{"compound": "ZrTaNb4N6", "space_group": "C2/m", "system": "+2% biaxial strain in the (100) plane", "method": "DFT-r2SCAN", "density of states within about 0.4 eV of the Fermi level [states/eV per atom]": 0.300, "energy relative to the unstrained cell [meV/atom]": 12.05, "mean in-plane stress, positive in tension [GPa]": 8.819}
{"compound": "Ge3Ga2Te6", "space_group": "R3m", "method": "rVV10", "density of states within about 0.4 eV of the Fermi level [states/eV per atom]": 0.318}
{"compound": "W2NbTa", "space_group": "P2/m", "method": "DFT-PBE", "density of states within about 0.4 eV of the Fermi level [states/eV per atom]": 0.730}
{"compound": "ZrTi2N3", "space_group": "C2/m", "system": "C2/m order", "method": "DFT-r2SCAN", "density of states within about 0.4 eV of the Fermi level [states/eV per atom]": 0.412, "energy relative to the Immm order [meV/atom]": -5.316}
{"compound": "RbZrFeAs2", "space_group": "I-4m2", "system": "no spin", "method": "DFT-PBEsol", "density of states within about 0.4 eV of the Fermi level [states/eV per atom]": 0.910, "energy relative to the ferromagnetic start [meV per Fe atom]": 520.8}
{"compound": "Co8NbAl2Ti", "space_group": "R3m", "method": "DFT (LDA)", "density of states within about 0.4 eV of the Fermi level [states/eV per atom]": 1.353, "spin polarisation near the Fermi level [%]": -21.64, "largest spin moment on one atom [μB]": 0.745}
{"compound": "HfWO4", "space_group": "Pnc2", "method": "DFT (LDA)", "density of states within about 0.4 eV of the Fermi level [states/eV per atom]": 0.572}
{"compound": "Mn2AuIn", "space_group": "P4/mmm", "system": "+1% biaxial strain in the (110) plane", "method": "DFT-PBE", "density of states within about 0.4 eV of the Fermi level [states/eV per atom]": 0.591, "largest spin moment on one atom [μB]": 3.695, "energy relative to the unstrained cell [meV/atom]": 1.781, "mean in-plane stress, positive in tension [GPa]": 1.693}
{"compound": "TaHfN", "space_group": "Pmn21", "system": "Pmn21 configuration, 42% heteroatomic pairs", "method": "DFT-r2SCAN", "density of states within about 0.4 eV of the Fermi level [states/eV per atom]": 0.335, "energy relative to the Pm order with 50% unlike pairs [meV/atom]": 8.093}
{"compound": "NbSiC2", "space_group": "Pm", "method": "DFT-r2SCAN", "density of states within about 0.4 eV of the Fermi level [states/eV per atom]": 0.367}
{"compound": "Ta3NbIr8", "space_group": "P3m1", "method": "WC", "density of states within about 0.4 eV of the Fermi level [states/eV per atom]": 0.876}
{"compound": "SbBr4", "space_group": "Cmmm", "method": "r2SCAN+rVV10", "remark": "doubtful", "density of states within about 0.4 eV of the Fermi level [states/eV per atom]": 0.206}
{"compound": "Ti6C5N", "space_group": "P-3m1", "method": "DFT-PBEsol", "density of states within about 0.4 eV of the Fermi level [states/eV per atom]": 0.207}
{"compound": "W2Nb5TiC4", "space_group": "Pm", "method": "rSCAN", "density of states within about 0.4 eV of the Fermi level [states/eV per atom]": 0.385}
{"compound": "Hf2SSeTe2", "space_group": "Cm", "system": "ε_biax = -3% in the (100) plane, all other strains zero", "method": "DFT (LDA)", "density of states within about 0.4 eV of the Fermi level [states/eV per atom]": 0.261}
{"compound": "Pt3NiCu8", "space_group": "Pmmm", "system": "+0.75% uniaxial strain along [100]", "method": "DFT-PBEsol", "density of states within about 0.4 eV of the Fermi level [states/eV per atom]": 0.606, "energy relative to the unstrained cell [meV/atom]": 0.216, "uniaxial stress, positive in tension [GPa]": 0.794}
{"compound": "Mo2Ta2S5Se3", "space_group": "Pm", "method": "DFT-PBEsol", "remark": "doubtful", "density of states within about 0.4 eV of the Fermi level [states/eV per atom]": 0.454}
{"compound": "AlGaBiInSb4", "space_group": "Aem2", "system": "(100)-plane biaxial strain: -1%", "method": "DFT-r2SCAN", "density of states within about 0.4 eV of the Fermi level [states/eV per atom]": 0.200, "energy relative to the unstrained cell [meV/atom]": 1.435, "mean in-plane stress, positive in tension [GPa]": -0.627}
{"compound": "TaRuO4", "space_group": "P21/c", "method": "DFT (LDA)", "remark": "doubtful", "density of states within about 0.4 eV of the Fermi level [states/eV per atom]": 0.562}
{"compound": "MoZr2HfB8", "space_group": "Pmmm", "method": "DFT-r2SCAN", "density of states within about 0.4 eV of the Fermi level [states/eV per atom]": 0.234}
{"compound": "Nb2Ti4HfN7", "space_group": "R3m", "method": "DFT-r2SCAN", "density of states within about 0.4 eV of the Fermi level [states/eV per atom]": 0.399}
{"compound": "NbTaN2", "space_group": "Cm", "system": "ε_[001] = +1.2%, uniaxial", "method": "DFT (LDA)", "density of states within about 0.4 eV of the Fermi level [states/eV per atom]": 0.131, "energy relative to the unstrained cell [meV/atom]": 2.108, "uniaxial stress, positive in tension [GPa]": 5.270}
{"compound": "breathing pyrochlore Cr4GaCuS8", "system": "ε_[111] = -2%, uniaxial", "method": "DFT-PBE", "remark": "doubtful", "density of states within about 0.4 eV of the Fermi level [states/eV per atom]": 0.117, "spin polarisation near the Fermi level [%]": 39.50, "uniaxial stress, positive in tension [GPa]": -2.417}
{"compound": "Al2Co", "space_group": "P-3m1", "system": "treated as non-magnetic", "method": "DFT-r2SCAN", "density of states within about 0.4 eV of the Fermi level [states/eV per atom]": 0.644, "energy relative to the ferromagnetic start [meV per Co atom]": 100.5}